Simulation summary

| formula | space group | theory | computed electronic band gap [eV] |
|---|---|---|---|
| BaFe₄O₇ | Pmmn, no. 59 | HSE06 | 3.36 |